Simulation summary

According to CCSD(T)//ωB97X-D3(BJ), the removal of one iodine atom from an isolated SeI2 molecule to leave SeI (remark: not checked against measurements) has a bond dissociation energy (BDE) at 0 K of 1.46 eV. According to ωB97M-V//ωB97X-D3(BJ), the gas-phase dissociation InMe2(PH3) → InMe2 + PH3 (remark: not checked against measurements) has a bond dissociation energy (BDE) at 0 K of 0.20 eV. At the ωB97M-V//ωB97X-D3(BJ) level, the gas-phase dissociation SiCl2(OtBu) → SiCl2 + OtBu (remark: not checked against measurements) shows a bond dissociation energy (BDE) at 0 K of 2.96 eV. At the CCSD(T)//ωB97X-D3(BJ) level, the gas-phase dissociation GeFI → GeI + F (remark: not checked against measurements) shows a bond dissociation energy (BDE) at 0 K of 5.26 eV. At the r²SCAN-D4//ωB97X-D3(BJ) level, the gas-phase dissociation ZrCl(NH2)3 → ZrCl(NH2)2 + NH2 (remark: not checked against measurements) shows a bond dissociation energy (BDE) at 0 K of 4.06 eV. According to r²SCAN-D4//ωB97X-D3(BJ), the gas-phase dissociation RuCp(SiH3)(CO) → Ru(SiH3)(CO) + Cp (remark: not checked against measurements) has a bond dissociation energy (BDE) at 0 K of 4.12 eV. At the r²SCAN-D4//ωB97X-D3(BJ) level, the gas-phase dissociation InMe2(OCH2CF3) → InMe2 + OCH2CF3 (remark: not checked against measurements) shows a bond dissociation energy (BDE) at 0 K of 3.51 eV. According to CCSD(T)//ωB97X-D3(BJ), the removal of one bromine atom from an isolated MoBr5 molecule to leave MoBr4 (remark: not checked against measurements; some of this molecule's thresholds have a large triples correction) has a bond dissociation energy (BDE) at 0 K of 1.26 eV. According to r²SCAN-D4//ωB97X-D3(BJ), the gas-phase dissociation SiF3(OPh) → SiF2(OPh) + F (remark: not checked against measurements) has a bond dissociation energy (BDE) at 0 K of 6.85 eV. At the PBE0-D3(BJ)//ωB97X-D3(BJ) level, the removal of one chlorine atom from an isolated WFCl molecule to leave WF (remark: not checked against measurements; includes a large, rough spin-orbit shift; a ground state's spin is unsure) shows a bond dissociation energy (BDE) at 0 K of 4.57 eV. According to B2GP-PLYP-D3(BJ)//ωB97X-D3(BJ), the gas-phase dissociation MoOCl(OH) → MoCl(OH) + O (remark: not checked against measurements) has a bond dissociation energy (BDE) at 0 K of 6.91 eV. At the PBE0-D3(BJ)//ωB97X-D3(BJ) level, the gas-phase dissociation Hf(NMe2)3(OEt) → Hf(NMe2)3 + OEt (remark: not checked against measurements; a structure keeps a stray imaginary mode) shows a bond dissociation energy (BDE) at 0 K of 5.04 eV. At the r²SCAN-D4//ωB97X-D3(BJ) level, the gas-phase dissociation TiF4(thf) → TiF3(thf) + F (thf: tetrahydrofuran) (remark: not checked against measurements) shows a bond dissociation energy (BDE) at 0 K of 5.86 eV. According to B2GP-PLYP-D3(BJ)//ωB97X-D3(BJ), the gas-phase dissociation BCl(NMe2) → B(NMe2) + Cl (remark: not checked against measurements) has a bond dissociation energy (BDE) at 0 K of 3.78 eV. At the B2GP-PLYP-D3(BJ)//ωB97X-D3(BJ) level, Mo(CO)(N2) → Mo(CO) + N2 (gas phase) (remark: not checked against measurements; a ground state's spin is unsure) shows a bond dissociation energy (BDE) at 0 K of 0.84 eV. At the PBE0-D3(BJ)//ωB97X-D3(BJ) level, the gas-phase dissociation SbH2(SH) → SbH(SH) + H (remark: not checked against measurements) shows a bond dissociation energy (BDE) at 0 K of 2.56 eV. At the CCSD(T)//ωB97X-D3(BJ) level, the gas-phase dissociation PMe2(NCO) → PMe2 + NCO (remark: not checked against measurements) shows a bond dissociation energy (BDE) at 0 K of 3.89 eV. At the PBE0-D3(BJ)//ωB97X-D3(BJ) level, the gas-phase dissociation C2H6 → C2H5 + H (parent molecule: ethane) (remark: not checked against measurements) shows a bond dissociation energy (BDE) at 0 K of 4.12 eV. According to ωB97M-V//ωB97X-D3(BJ), the gas-phase dissociation LaMe2(OH) → LaMe(OH) + CH3 (remark: not checked against measurements) has a bond dissociation energy (BDE) at 0 K of 2.71 eV. According to PBE0-D3(BJ)//ωB97X-D3(BJ), the removal of one chlorine atom from an isolated SnCl2Br molecule to leave SnClBr (remark: not checked against measurements) has a bond dissociation energy (BDE) at 0 K of 1.96 eV. At the B2GP-PLYP-D3(BJ)//ωB97X-D3(BJ) level, the gas-phase dissociation BH(OMe) → B(OMe) + H (remark: not checked against measurements) shows a bond dissociation energy (BDE) at 0 K of 2.38 eV. According to PBE0-D3(BJ)//ωB97X-D3(BJ), the gas-phase dissociation Mg(OMe)2 → Mg(OMe) + OCH3 (remark: not checked against measurements) has a bond dissociation energy (BDE) at 0 K of 3.74 eV. At the r²SCAN-D4//ωB97X-D3(BJ) level, the gas-phase dissociation MnCp → Mn + Cp (remark: not checked against measurements) shows a bond dissociation energy (BDE) at 0 K of 2.87 eV. At the PBE0-D3(BJ)//ωB97X-D3(BJ) level, the removal of one hydrogen atom from an isolated CoH2 molecule to leave CoH (remark: not checked against measurements) shows a bond dissociation energy (BDE) at 0 K of 2.36 eV.